formula	symmetry	functional	formation energy per atom [eV atom⁻¹]	experimental value
NiAuS<sub>2</sub>	P6<sub>3</sub>/mmc	r²SCAN	-0.34	-
metaarsenic acid (HAsO<sub>3</sub>)	P2<sub>1</sub>/c	r2SCAN+rVV10	-1.19	-
Sr<sub>4</sub>Au	Pm-3m	r²SCAN	-0.35	-
CdPtSn<sub>2</sub>O<sub>6</sub>	Cmmm	r²SCAN	-1.46	-
Fr<sub>2</sub>KLaBr<sub>6</sub>	Fm-3m	r2SCAN+rVV10	-2.10	-
Ca<sub>5</sub>Ga<sub>3</sub>	I4/mcm	r²SCAN	-0.43	-
Rb<sub>3</sub>Sr<sub>2</sub>NpO<sub>6</sub>	C2/m	r²SCAN	-2.63	-
HfTi2Te6	P-31m	r2SCAN+rVV10	-0.87	-
Ra<sub>3</sub>Y<sub>2</sub>MoO<sub>9</sub>	P-3m1	r²SCAN	-3.13	-
Na<sub>2</sub>BaCoV<sub>2</sub>O<sub>8</sub>	P-3	r2SCAN+U	-2.45	-
Y<sub>6</sub>Ag<sub>5</sub>Sn	Immm	r²SCAN	-0.41	-
ZrCoPdZn	F-43m	r²SCAN	-0.44	-
Y4PtSeS2	P2/m	r²SCAN	-1.95	-
Sc<sub>3</sub>RhGa<sub>3</sub>Ge<sub>2</sub>	P-62m	r²SCAN	-0.85	-
CaRh<sub>4</sub>Si<sub>3</sub>	P4/mmm	r²SCAN	-0.95	-
rhenium(VII) oxide (Re<sub>2</sub>O<sub>7</sub>)	P2<sub>1</sub>2<sub>1</sub>2<sub>1</sub>	r2SCAN+rVV10	-1.65	formation enthalpy -1263 kJ/mol (298 K)